HISS predicts that O-vacancy defect near the interface between Al<sub>2</sub>O<sub>3</sub> and GaN(0001) (a-Al<sub>2</sub>O<sub>3</sub>/GaN(000-1) N-face, interface 2, 3.8 Å into the a-Al<sub>2</sub>O<sub>3</sub>, site bonded to 4 Al) (remark: one site in one model; one charge is only metastable; the glass itself may hold the carrier; not converged with the cell's size; a lower structure may be missing; the same calculation in HSE06 missed its lab check) has a Fermi level position above the GaN VBM where the stable charge state changes between +2 and +1 of 4.07 eV. r2SCAN meta-GGA gives an O vacancy near the interface of SiO2 on GaN(1-100) (1.4 Å into the amorphous SiO2 from interface 2, at a site bonded to 2 Si) (remark: one site in one model; a metastable level in HSE06; the same calculation in HSE06 missed its lab check) a Fermi level position above the GaN VBM where the stable charge state changes between +2 and +1 of 1.20 eV and a Fermi level position above the GaN VBM where the stable charge state changes between +1 and 0 of 0.68 eV. HSE06 hybrid DFT gives an N vacancy close to the Si<sub>3</sub>N<sub>4</sub>/GaN interface for the two polar orientations of GaN (a-Si<sub>3</sub>N<sub>4</sub>/GaN(000-1) N-face, interface 2, 4.0 Å into the a-Si<sub>3</sub>N<sub>4</sub>, site bonded to 3 Si) (remark: one site in one model; a metastable level; not converged with the cell's size; this method missed its lab check) a Fermi level position above the GaN VBM where the stable charge state changes between +3 and +2 of 2.42 eV, a depth of the (+3/+2) level below the GaN conduction band minimum of 0.79 eV, a thermodynamic transition level ε(+3/+2) relative to the valence band maximum of amorphous Si<sub>3</sub>N<sub>4</sub> of 2.02 eV and an energy from the +3/+2 transition level up to the amorphous Si<sub>3</sub>N<sub>4</sub> CBM of 2.42 eV. TASK gives a gallium dangling bond back-bonded to three nitrogen atoms near the interface of HfO<sub>2</sub> with the (0001) surface of GaN (at a depth of 0.7 Å in GaN, measured from interface 1 between its Ga face (0001) and HfO<sub>2</sub>) (remark: one site in one model; the same calculation in HSE06 failed its lab check on Si and SiC) a Fermi level position above the GaN VBM where the stable charge state changes between +1 and 0 of 2.32 eV and a Fermi level position above the GaN VBM where the stable charge state changes between 0 and -1 of 2.98 eV. TASK predicts that interstitial hydrogen close to the interface between pseudomorphic Al<sub>0.25</sub>Ga<sub>0.75</sub>N and GaN(0001) (0.1 Å into the Al0.25Ga0.75N from interface 2, the N face, (000-1), of GaN against Al0.25Ga0.75N, bonded to 1 Ga + 1 N at charge +1, bonded to 1 Al + 2 Ga at charge -1) (remark: one site in one model; its depth differs with its charge; the same calculation in HSE06 missed its lab check) has a Fermi level position above the GaN VBM where the stable charge state changes between +1 and -1 of 2.31 eV.